{"formula": "low-density amorphous structure of InGaZnO4 at 5.53 grams per cubic centimetre", "case": "In atom (neighbours O at 2.08, 2.12, 2.16, 2.17, 2.27 and 2.58 Å; nearest metal Ga at 2.99 Å; 4.58 Å from the defect) at an O vacancy holding one H (charge 0; as H on metal; the missing O was bonded to 1 In, 1 Ga and 1 Zn; nearest metals Zn at 1.8 Å, In at 2.4 Å, Ga at 2.8 Å, In at 3.2 Å and Zn at 3.4 Å)", "xc": "HSE06 on r2SCAN geometries", "remark": "a learned potential made the glass; it may ionize in a larger cell; this form is never the stable one in HSE06", "s-orbital spin population in the atom's PAW sphere [electrons]": 0.002, "on-site p spin magnetisation within the PAW radius [electrons]": 0.000, "local d spin magnetization in the PAW sphere [electrons]": 0.000}